TaVS5 (space group Pm, no. 6), at 12 gigapascals by LDA → calculated band gap 0.00 eV
PtPdGe2 (space group P2_1, no. 4) by LDA → density of states within about 0.2 eV of the Fermi level 0.288 states/eV per atom
RbCuAlN2 (space group P-4m2, no. 115) by LDA → density of states within about 0.2 eV of the Fermi level 0.351 states/eV per atom, spin polarisation near the Fermi level 30.08 %, largest spin moment on one atom 0.320 μB
Al3NAs2 (space group P3m1, no. 156) by r²SCAN → lattice constant a 3.715 Å, lattice constant c 9.197 Å, density 3.697 g/cm³, mean distance to the nearest neighbour 2.174 Å